{"formula": "GaAl5Sb6", "sg": "Pm", "case": "point defect Ga_Al^{×} (site 3 of 5), 24-atom cell, μi = μi(pure element)", "xc": "revTPSS", "remark": "doubtful: it includes the strain energy of another functional's geometry", "E_form [eV]": 0.00}
{"formula": "SnBiSbTe4", "sg": "R3m", "case": "neutral Te vacancy (next to 3 Sb), 28-atom cell, from the pure elements", "xc": "LDA", "remark": "doubtful: it includes the strain energy of another functional's geometry", "E_form [eV]": 1.83}
{"formula": "BaTiSi3O9", "sg": "P-6c2", "case": "neutral Li interstitial, 28-atom cell, from the pure elements", "xc": "PBEsol", "E_form [eV]": -0.03}
{"formula": "RuNiAl2", "sg": "P4/mmm", "case": "point defect Ni_Al^{×}, 32-atom cell, μi = μi(pure element)", "xc": "PBEsol", "E_form [eV]": 1.73}
{"formula": "In2Ga5As7", "sg": "P1", "case": "neutral As-on-Ga antisite (site 3 of 5), 28-atom cell, from the pure elements", "xc": "PBE", "E_form [eV]": 1.74}
{"formula": "AgAu7", "sg": "Fm-3m", "case": "neutral Ag vacancy, 32-atom cell, Ag-rich", "xc": "r²SCAN", "E_form [eV]": 0.63}
{"formula": "ScRh3B", "sg": "Pm-3m", "case": "neutral Sc-on-Rh antisite, 40-atom cell, from the pure elements", "xc": "PET-OMAD-S (machine-learned potential)", "E_form [eV]": 0.63}
{"formula": "Cd3ZnSeTe3", "sg": "R3m", "case": "point defect Te_Zn^{×}, 32-atom cell, μi = μi(pure element)", "xc": "r²SCAN", "E_form [eV]": 2.57}
{"formula": "Nb3CN2", "sg": "P-6m2", "case": "point defect V_Nb^{×} (next to 3 C and 3 N), 24-atom cell, μi = μi(pure element)", "xc": "PBE", "E_form [eV]": 4.05}
{"formula": "MgSnO2", "sg": "P2_1/m", "case": "point defect V_Mg^{×} (4-fold site), 32-atom cell, μi = μi(pure element)", "xc": "PBE+D3(BJ)", "E_form [eV]": 5.98}
{"formula": "Mg14HfSn", "sg": "Amm2", "case": "point defect V_Mg^{×} (site 5 of 7), 32-atom cell, μi = μi(pure element)", "xc": "MACE-MPA-0 (machine-learned potential)", "E_form [eV]": 0.89}
{"formula": "YTaW4", "sg": "F-43m", "case": "point defect V_Y^{×}, 24-atom cell, μi = μi(pure element)", "xc": "PBE", "remark": "doubtful: it includes the strain energy of another functional's geometry", "E_form [eV]": 5.00}
{"formula": "Ge4SiC", "sg": "P3m1", "case": "point defect V_C^{×}, 24-atom cell, μi = μi(pure element)", "xc": "PBEsol", "remark": "doubtful: it includes the strain energy of another functional's geometry", "E_form [eV]": -1.26}
{"formula": "2H-WS2", "case": "point defect V_S^{×}, 24-atom simulation cell, S-rich chemical potentials", "xc": "LDA", "remark": "doubtful: it includes the strain energy of another functional's geometry", "E_form [eV]": 3.88}
{"formula": "tau-Ni23B6", "case": "point defect V_B^{×}, 29-atom simulation cell, B-rich chemical potentials", "xc": "PBE", "E_form [eV]": 1.78}
{"formula": "Hf4C3N", "sg": "R-3m", "case": "point defect N_C^{×} (site 1 of 2), 32-atom cell, μi = μi(pure element)", "xc": "PBEsol", "E_form [eV]": -2.02}
{"formula": "SbAs7", "sg": "Pm", "case": "point defect Sb_As^{×} (site 5 of 7), 64-atom simulation cell, Sb-rich chemical potentials", "xc": "PBE+D3(BJ)", "E_form [eV]": 0.17}
{"formula": "tetragonal SrC2", "sg": "I4/mmm", "case": "point defect V_C^{×}, 24-atom simulation cell, C-rich chemical potentials", "xc": "PBE", "E_form [eV]": 3.27}
{"formula": "Hf2TiVO8", "sg": "P2/m", "case": "neutral vanadium-on-Hf antisite, 24-atom cell, μi = μi(pure element)", "xc": "LDA", "remark": "doubtful: it includes the strain energy of another functional's geometry", "E_form [eV]": 3.78}
{"formula": "β-Li3N", "case": "point defect Li_N^{×}, 24-atom simulation cell, Li-rich chemical potentials", "xc": "PBE", "remark": "doubtful: it includes the strain energy of another functional's geometry", "E_form [eV]": 5.26}
{"formula": "TiHfCN", "sg": "R-3m", "case": "neutral C vacancy, 32-atom cell, from the pure elements", "xc": "PBEsol", "E_form [eV]": 1.30}
{"formula": "Si2CGe", "sg": "R3m", "case": "point defect C_Ge^{×}, 28-atom cell, μi = μi(pure element)", "xc": "PET-OMAD-S (machine-learned potential)", "E_form [eV]": -0.78}
{"formula": "TlGaGe2Te2", "sg": "R3m", "case": "point defect Ge_Tl^{×}, 24-atom cell, μi = μi(pure element)", "xc": "LDA", "E_form [eV]": 0.10}
{"formula": "monoclinic NaOH", "case": "point defect V_H^{×}, 24-atom cell, μi = μi(pure element)", "xc": "vdW-DF-cx", "remark": "doubtful: it includes the strain energy of another functional's geometry", "E_form [eV]": 2.74}